DFT results

zinc blende boron nitride, (Mg_B + V_B) complex, charge -1, spin 1/2, about C1 symmetry, nucleus: B with 4 N at 1.50 to 1.58 Å, 1.53 Å from the atom with the most spin | hybrid DFT (HSE06) (remark: the ground state is unsure) | CQ(¹¹B): -0.65 MHz | asymmetry parameter η: 0.21 | spin density integrated over the atom's Voronoi cell: -0.007 electrons | local s-channel spin population (PAW-sphere projection): -0.004 electrons | p contribution to the site's PAW-sphere spin magnetisation: -0.012 electrons
wurtzite gallium(III) nitride (P6_3mc), (Al_Ga + B_Ga) complex, charge +1, spin 1/2, about Cs symmetry, nucleus: B with 3 N at 1.53 Å, part of the defect, 2.77 Å from the atom with the most spin | r2SCAN on HSE06 geometries | CQ(¹¹B): 3.64 MHz | spin density integrated over the atom's Voronoi cell: -0.003 electrons